[PET-MAD-S 1.6 (machine-learned potential)] Zr3C2 (P-3m1), +0.75% (11-20) biaxial strain (remark: without LO-TO splitting): ω_max(Γ) = 571 cm^-1
[PBEsol] Mg3BaSe4 (Pm-3m): bulk modulus B_0 = 53 GPa
[PBEsol+SOC] AuIrHf4 (P4/mmm): D(E) averaged from about 0.2 eV below to about 0.2 eV above E_F = 0.511 states/eV per atom
[PBEsol] LiLuRuH6 (F-43m): E_f = -0.6 eV per atom